Computed values

* a single Sn adatom on Co(0001): RPBE nearest Co neighbor distance in the transition-state geometry of the most favorable hop 2.58 Å, height above the topmost atom of the clean surface at the saddle point of the lowest-barrier hop 2.19 Å, Bader charge at the saddle point of the lowest-barrier hop 0.33 e, absolute Hirshfeld spin moment of the adatom at the saddle point of the easiest hop 0.26 μ_B